reaction of H3PO4 with Ga(OH)2(H2O)–AsH2 (model compound for GaAs) that cleaves the Ga–As linkage in aqueous solution, plus 4 explicit H2O, etchant conc. 1 M, route beginning with attachment of the incoming group to the metal; LC-ωPBE-D3(BJ)/SMD//B3LYP-D4 (remark: this method missed its lab check; includes the metal's uptake of water; the metal may hold too few waters); Gibbs energy of the product complex relative to the separated reactants (25 °C): -20.1 kJ/mol
wet-etch step in which aqueous NH2OH, reacting through its O, breaks the Ge-O bond of Ge(OH)3-OGe(OH)3 (cluster model for GeO2), 3 added explicit waters, c(etchant) = 1 mol/L, along the associative path; LC-ωPBE-D3(BJ)/SMD//B3LYP-D4 (remark: this method missed its lab check); Gibbs energy of the product complex relative to the separated reactants (25 °C): 22.4 kJ/mol